Computed values

Crystal	Method	Remark	0 K thermochemical limit for the reaction [eV]
ionizing collision of an electron with a free PHCl molecule producing PCl + H⁺ + 2e	r2SCAN-D4//ωB97X-D3(BJ)	not checked against measurements	16.59
gas-phase dissociative ionization e⁻ + SnEtCl2 → SnCl2⁺ + C2H5 + 2 e⁻	ωB97M-V//ωB97X-D3(BJ)	not checked against measurements	10.81